compound & symmetry & functional & remark & ΔHf [eV atom⁻¹] & measured \\
\hline
GeSi9C2 & Pmm2 & PET-MAD-S 1.6 (machine-learned potential) & - & 0.19 & - \\
Fr2Na6Te3Se & Fmm2 & GGA-PBEsol & - & -0.87 & - \\
tin oxide (SnO2) & Cc & DFT-LDA & doubtful: it includes the strain energy of another functional's geometry & -1.52 & SnO2 (tetragonal, P42/mnm): formation enthalpy = -577.6 kJ/mol (298.15 K) \\
Y2SbSe & P4/mmm & HSE & - & -1.70 & - \\
Co2YSiP & I4mm & HSE & - & -0.90 & - \\
CuBa2O2F2 & I4/mmm & r2SCAN+rVV10 & - & -2.90 & - \\
lithium barium calcium phosphide (Li2BaCaP2) & P-3m1 & MACE-MPA-0 (machine-learned potential) & - & -0.97 & - \\
AuAg3In2 intermetallic & Pm & SevenNet-l3i5 (machine-learned potential) & - & -0.06 & - \\
CsOsF6 & R-3m & r2SCAN+D3(BJ) & - & -2.43 & - \\
potassium indium bismuth bromide (K2InBiBr6) & R3 & GGA-PBEsol & - & -1.26 & - \\
Ti2Co intermetallic & I4/mcm & PET-OMat-S (machine-learned potential) & - & -0.27 & - \\
Ti4GaSn intermetallic & C2/m & PET-OMAD-S (machine-learned potential) & - & -0.37 & - \\
calcium nickel manganese germanide (CaNiMnGe2) & I-4m2 & RPA@PBEsol & doubtful: it includes the strain energy of another functional's geometry & -0.45 & - \\
hafnium tantalum niobium nitride (HfTaNb2N4) & P4mm & rVV10 & doubtful: it includes the strain energy of another functional's geometry & -1.17 & - \\
ZnLi2GeS4 & I-42m & HSE & - & -1.00 & - \\
Ti4CN3 & P-3m1 & HSE & doubtful: it includes the strain energy of another functional's geometry & -1.49 & - \\